Simulation summary

amorphous SiO<sub>2</sub> surface at a coverage of 4.1 OH per nm², surface O atom (bonded to Si, and to B of the adsorbate; 0.5 Å below the adsorbate-free surface's top heavy atom; one of 3 alike) beside the adsorbed product of the step O-H* + (O)2BCl* → (O)3B* + HCl (earlier: BCl3 binds at O-H and loses Cl as HCl, then the grafted group loses Cl as HCl to another O-H), adsorbed at a surface density of 0.69 × 10¹⁴ per cm² / r²SCAN ΔSCF on r²SCAN+rVV10 geometries (remark: its lab check passed, but had no case like this; one small patch, and a learned potential made the glass; the surface is metastable, as it has a lower form; the product may have lower forms) / O 1s core ionization energy (relative to the vacuum level of the surface with no adsorbate, calibrated using one experimental peak): 538.22 eV / XPS chemical shift of O 1s from the substrate component: 0.02 eV / initial-state contribution to the substrate-referenced oxygen 1s binding-energy shift: -0.29 eV / final-state contribution to the O 1s core-level shift relative to the substrate peak: 0.31 eV
zinc-blende GeSi, potassium interstitial / DD-RSH-CAM (remark: a lower state may be missing; this method missed its lab check) / maximum stable charge state, q<sub>max</sub>: 1 e / minimum stable charge state: 0.00 e
gaseous InMe3, name: trimethylindium (TMIn) / ωB97X-D3(BJ) / In Hirshfeld charge: 0.60 e / net charge on each methyl ligand from Hirshfeld population analysis: -0.20 e
the reaction Ta(NH2)Br5* → Ta(HBr)(NH)Br4* on N-terminated ε-TaN(10-11) / harmonic transition-state theory on optB88-vdW//rev-vdW-DF2 (remark: the same calculation in rev-vdW-DF2 missed its lab check on barriers; the barrier may be far too high, as the path may not begin at the reactant's lowest pose) / log₁₀ of the forward rate constant k<sub>f</sub> (s⁻¹) at 200 °C: -7.6 / log₁₀ of the forward rate constant k<sub>f</sub> (s⁻¹) at 300 °C: -4.0 / log₁₀ of the forward rate constant k<sub>f</sub> (s⁻¹) at 400 °C: -1.5 / base-10 logarithm of the reverse reaction rate constant in s⁻¹ at 300 °C: 7.0
gas-phase reaction Ga(OtBu)3 → Ga(OH)(OtBu)2 + Me2C=CH2 / r²SCAN-D4//PBE0-D3(BJ) (remark: not checked against measurements) / ΔH_298K for the reaction: 65.9 kJ mol⁻¹
amorphous multicomponent oxide with In, Ga and Zn cations in a mole ratio of 1:4:1, O atom (neighbours Ga at 1.86 Å (which has 4 O), Ga at 1.92 Å (3 O), Ga at 1.92 Å (4 O); 2.67 Å from the defect) at an O vacancy (charge +1; the missing O was bonded to 1 In and 2 Ga; nearest metals In at 1.4 Å, Ga at 1.8 Å, Ga at 3.2 Å, Ga at 3.3 Å and Ga at 3.4 Å) / LAK on r²SCAN geometries (remark: not checked against measurements; a learned potential made the glass; this form is never the stable one in HSE06) / isotropic component of the ¹⁷O hyperfine tensor: -51.6 MHz / ¹⁷O hyperfine principal value (smallest in magnitude): -40.4 MHz / ¹⁷O hyperfine coupling A<sub>yy</sub> (intermediate-magnitude principal value): -40.8 MHz / ¹⁷O hyperfine principal value (largest in magnitude): -73.7 MHz
isolated neutral Ca–Ir atom pair, lowest-energy state found, classical scattering from the repulsive branch, as a function of c.m. collision energy / scalar-relativistic CCSD(T) (remark: not checked against measurements) / diffusion cross-section Q⁽¹⁾ at E = 100 eV: 4.13 Å² / diffusion cross-section Q⁽¹⁾ at E = 300 eV: 2.66 Å²
clean m-HfO<sub>2</sub>(-111), Mo atom (bonded to 2 O and 2 Cl, and to 2 O of the surface) of intact adsorbed MoO2Cl2, adsorbed at a surface density of 0.76 × 10¹⁴ per cm² / r²SCAN+rVV10 / length of the shortest molybdenum–oxygen bond: 1.67 Å / d<sub>max</sub>(Mo–O): 1.77 Å / length of the shortest molybdenum–chlorine bond: 2.49 Å / d<sub>max</sub>(Mo–Cl): 2.53 Å / min. Mo-O bond length (to surface): 1.86 Å / distance from Mo to the farthest surface O atom bonded to it: 2.41 Å